Calculated properties

According to HSE06, Rh on Al's site in alpha-Al2O3 [R-3c] (charge -2, spin 1, about C3 symmetry, nucleus: O with 3 Al at 1.76 to 1.88 Å and 1 Rh at 2.13 Å, 2.13 Å from the atom with the most spin, mean of 3 alike) has a net p-electron spin within the atom's projector augmented-wave sphere of 0.037 electrons.